Calculations on an O atom (neighbours Zn at 2.04 Å (which has 4 O), In at 2.09 Å (5 O), Ga at 2.11 Å (5 O), In at 2.16 Å (6 O); 2.79 Å from the defect) at interstitial H (charge -1; as H on metal; nearest metals In at 1.9 Å, In at 2.1 Å, In at 2.9 Å, In at 3.0 Å and Zn at 3.4 Å) in a-InGaZnO (In:Ga:Zn = 4:1:1) with r²SCAN (remark: not checked against measurements; a learned potential made the glass; usually not the lowest form at this charge; without the cell's charged background, about 0.2 eV higher per unit of positive charge; with the core hole its sign may differ) yield a ΔE_B(O 1s, initial state) with respect to the pristine-film O average of -0.19 eV and an initial-state oxygen 1s core-electron binding energy minus that of the same atom without the defect of -0.62 eV.
With transition-state theory with Eckart tunneling on PBE0-D3(BJ)//ωB97X-D3(BJ), we obtain for the gas-phase protolysis Al(CH3CH(CH3)O)(CH3)2 + HCOOH → Al(CH3CH(CH3)O)(HCOO)(CH3) + CH4 (remark: the same calculation in ωB97M-V missed its lab check on rates; overstated, as the saddle lies below the reactants) a log10 rate constant (cm3 molecule-1 s-1, 100 °C, high-P limit) of -9.4, a log10 rate constant (cm3 molecule-1 s-1, 200 °C, high-P limit) of -9.4, a log10 rate constant (cm3 molecule-1 s-1, 300 °C, high-P limit) of -9.9 and a log10 rate constant (cm3 molecule-1 s-1, 400 °C, high-P limit) of -10.7.
With B2GP-PLYP-D3(BJ)//ωB97X-D3(BJ), we obtain for the dissociation of InHCl into InH and Cl in the gas phase (remark: not checked against measurements) a 0 K bond dissociation energy of 2.66 eV.
Calculations on wurtzite AlN with Zn on 8.33% of the cation sites and Hf on 8.33% of the cation sites ((0001) film at -2% biaxial strain, one quasi-random Al40Zn4Hf4N48 cell, single domain) with r²SCAN+rVV10 yield a piezoelectric tensor component e33 at fixed internal coordinates of -0.62 C m⁻², an e33, ionic part of 2.02 C m⁻² and a C33 at fixed internal atomic coordinates of 481 GPa.
With optB88-vdW//rev-vdW-DF2, we obtain for Al(CH3)ClF* → Al(CH3)Cl* + F* on the Al-terminated Al3Ti(110) surface (remark: the same calculation in rev-vdW-DF2 missed its lab check) a forward activation barrier from the adsorbed reactant of 0.57 eV and a saddle-point energy with respect to the gaseous reactant of -1.24 eV.
With rev-vdW-DF2 with HSE06 band edges, we obtain for a Fe atom occupying a Sn lattice site in alpha-SnO [P4/nmm] (chemical potentials referenced to the elemental phases) (remark: an unsure finite-size correction; not checked against measurements) a midgap formation energy of 1.30 eV and a lowest-formation-energy charge state at midgap of 0.00 e.
With r²SCAN + T-matrix and Boltzmann transport, we obtain for interstitial As in diamond cubic Si [Fd-3m] (charge +1, no free-carrier scattering, 1e20 defects/cm³) (remark: this method missed its lab check on dopants that give free carriers) a lattice thermal conductivity at room temperature with a boundary scattering length of 20 nm of 11.6 W/mK, a lattice thermal conductivity at room temperature with a boundary scattering length of 100 nm of 19.4 W/mK and a lattice thermal conductivity at room temperature with a boundary scattering length of 1000 nm of 27.6 W/mK.
With CCSD(T)//ωB97X-D3(BJ), we obtain for electron-impact cracking of SiF(NH2) gas to SiF⁺ + NH2 + 2e⁻ (remark: not checked against measurements) a thermodynamic threshold (T = 0 K) of 11.98 eV.
Calculations on the ligand transfer F* + AlCl(CH3)2 → CH3* + AlFCl(CH3), which hands CH3 to a top Zr atom (originally bonded to 6 F) on β-ZrF4 (100) facet (in-plane supercell area: 1.54 nm2) with r²SCAN+rVV10 yield a bond length of the newly formed C–Zr bond in the product state of 2.17 angstrom.
With rev-vdW-DF2, we obtain for an adlayer of atomic Br on Mo/Si-terminated tetragonal MoSi2(110) (1.25 nm² cell) (remark: not checked against measurements; the surface itself rearranges) an average formation energy per adsorbate with respect to Br2 gas, 8.8 adsorbates/nm² of -1.56 eV, an average formation energy per adsorbate with respect to Br2 gas, 9.6 adsorbates/nm² of -1.50 eV and an average formation energy per adsorbate with respect to Br2 gas, 10.4 adsorbates/nm² of -1.35 eV.
With HSE, we obtain for Ti on W's site beside O on Se's site in free-standing monolayer 2H-WSe2 (remark: depends on the cell's size; such values missed their lab check) a (1+/0) CTL above the VBM of -0.14 eV, a (1+/0) CTL below the CBM of 2.22 eV and a Fermi-level position of the +1/0 charge-state transition, with the vacuum level as zero of -5.62 eV.
With HISS, we obtain for oxygen vacancy (V_O) in amorphous indium gallium oxide with In:Ga = 1:2 (structure 1, 180 atoms per cell) (remark: a learned potential made the glass; not checked against measurements; corrected for the glass's own relaxation) an E_CBM − ε(+2/0), each charge state in its own ground-state site of 0.00 eV.
With RPBE + transition-state theory with r²SCAN vibrations, we obtain for Si1 Zr1 [Cmcm] (0.2 atomic percent excess zirconium) (remark: the same calculation in r2SCAN missed its lab check on diffusion in compounds; a lower path may exist) a local Arrhenius slope −k_B ∂ln D/∂(1/T) at 300 °C for net-transport, non-tracer D of whole formula units along b of 5.05 eV, a log10[D_f.u. (cm² s⁻¹)] for net mass transport, not tracer diffusion, at 100 °C, ∥ b of -69.0, a log10[D_f.u. (cm² s⁻¹)] for net mass transport, not tracer diffusion, at 300 °C, ∥ b of -45.1 and a log10[D_f.u. (cm² s⁻¹)] for net mass transport, not tracer diffusion, at 400 °C, ∥ b of -38.5.
Calculations on a Si atom (bonded to 4 N at 1.66 to 1.74 Å; 3.1 Å from the defect's centre; 6.8 Å into the amorphous Si3N4 from the interface) at an N vacancy (charge -3; 4.6 Å into the amorphous Si3N4 from the interface) in a stack of SiO2 on Si3N4 with PBEsol ΔSCF on HSE06 geometries (remark: atoms' shifts narrowly missed their lab check; one small model of the interface; atoms move off their sites; the frozen core made Si's shifts 12% too large in test molecules) yield a Si 2p core-level shift relative to the same atom in the defect-free structure of -2.83 eV, an initial-state component of the Si 2p CLS vs. the same atom in the defect-free cell of -2.82 eV and a final-state relaxation contribution to the Si 2p BE shift vs. the same atom with no defect of -0.01 eV.
With RPBE//rev-vdW-DF2, we obtain for MoF5 adsorbed on Mo(110) precovered with 23.2 B per nm² (1.12 nm² cell) (remark: the same calculation in rev-vdW-DF2 missed its lab check on clean surfaces; a ligand has nearly left the adsorbed molecule; an adsorbed state may be short-lived; it may split as it lands) an adsorption energy penalty vs. the clean surface (positive = weaker binding) of 1.69 eV.
With r²SCAN+rVV10, we obtain for pseudomorphic Re/Al(100) (remark: this method missed its lab check on wetting) a differential formation energy per atom of monolayer 1, unstrained bulk metal reference (wetting if negative) of 1.65 eV, a formation energy per atom of monolayer 2 relative to the unstrained bulk metal of -0.37 eV, a formation energy per atom of monolayer 3 relative to the unstrained bulk metal of 0.26 eV, a difference in surface energy between the 1 ML-covered and clean substrate, film atoms referenced to the bulk metal of 3.32 J/m2, a cohesive energy per atom of the first monolayer on the substrate, including film–substrate bonding, vs. free atoms (positive = bound) of 6.31 eV and an energy cost per atom of placing the first monolayer in the second layer, with the substrate's top layer above it of -1.36 eV.